- Sb2OS2 (antimony oxysulfide) (C2/m): r2SCAN+D4 electron band mass 0.41 m_0